Computed values

VPtSe4, Nb substituting for V in a sheet, 1 in 6 | r2SCAN meta-GGA | total magnetic moment per cell 6 μB | largest on-site spin moment 1.535 μB
MgMnC2O6 in R-3, No. 148, iron at the manganese position (FeMn), 1 in 4 | r2SCAN meta-GGA | total magnetic moment per cell 19 μB | largest on-site spin moment 4.449 μB
double perovskite Cs2NaBiCl6, neutral interstitial bismuth (Bi_i), 30-atom cell | r²SCANh (remark: doubtful) | total magnetic moment per cell 0.000 μB | largest on-site spin moment 0.163 μB
BaHf2O5 in C2/m, No. 12, phosphorus at the oxygen position (PO) (site 5 of 8), 1 in 30 | r²SCAN+D3(BJ)-ATM | total magnetic moment per cell 1 μB | largest on-site spin moment 0.501 μB
BaBi2Al2O7 in R32, No. 155, cadmium at the aluminum position (CdAl), 25% Cd | r2SCAN meta-GGA | total magnetic moment per cell 1 μB | largest on-site spin moment 0.358 μB
K2RuO2F4 in C2/m, neutral K vacancy, 36-atom cell | DFT (PBEsol) | total magnetic moment per cell 1 μB | largest on-site spin moment 0.153 μB
InAl2As3 in Cmc21, No. 36, neutral arsenic vacancy (VAs) (next to 3 Al and 1 In), 36-atom cell | sX-LDA | total magnetic moment per cell 1 μB | largest on-site spin moment 0.125 μB
H2MnPCO6 in C2/m, No. 12, germanium at the phosphorus position (GeP), 1 in 4 | r2SCAN meta-GGA | total magnetic moment per cell 19 μB | largest on-site spin moment 4.319 μB